Simulation summary

1. Cu2SnTe3 (Imm2), (010) face, t_film = 19.3 Å: r2SCAN meta-GGA mean density of states in a window of roughly ±0.2 eV centred on EF 0.078 states/eV per atom
2. CaScSb (I4/mmm): vdW-DF-cx mean density of states in a window of roughly ±0.2 eV centred on EF 1.159 states/eV per atom
3. Li2Ta3N5 (C2/m), (001) surface, 9.6 Å film: HSE06 hybrid DFT mean density of states in a window of roughly ±0.2 eV centred on EF 0.103 states/eV per atom
4. CuAl2-type Ta2Ni, (100) face, t_film = 9.2 Å: DFT (PBEsol) mean density of states in a window of roughly ±0.2 eV centred on EF 1.088 states/eV per atom
5. Hf5In3 (P4/mmm): BEEF-vdW mean density of states in a window of roughly ±0.2 eV centred on EF 0.882 states/eV per atom
6. La6RhCo2 (P-31m): rMS-RPBEl mean density of states in a window of roughly ±0.2 eV centred on EF 0.875 states/eV per atom
7. Co2Ni (I4/mmm): r2SCAN meta-GGA mean density of states in a window of roughly ±0.2 eV centred on EF 0.813 states/eV per atom, ⟨vF⟩ 3.892 10⁵ m/s, spin polarization around the Fermi energy -69.27 %, highest spin moment of any atom 1.913 μB
8. RhCu2 (P-3m1), (0001) face, t_film = 6.3 Å: BLYP mean density of states in a window of roughly ±0.2 eV centred on EF 1.129 states/eV per atom
9. Zr4PdAg (P4/mmm), (110) face, t_film = 9.3 Å: r2SCAN meta-GGA mean density of states in a window of roughly ±0.2 eV centred on EF 1.013 states/eV per atom
10. CaZr5N6 (C2/m), (010) face, t_film = 14.6 Å: DFT (PBEsol) mean density of states in a window of roughly ±0.2 eV centred on EF 0.318 states/eV per atom
11. TaNbC (P3m1), (11-20) face, t_film = 7.8 Å: MS2 mean density of states in a window of roughly ±0.2 eV centred on EF 0.593 states/eV per atom
12. Heusler Rh2CuSn (Fm-3m), (110) surface, 8.7 Å film: DFT (PBEsol) mean density of states in a window of roughly ±0.2 eV centred on EF 0.769 states/eV per atom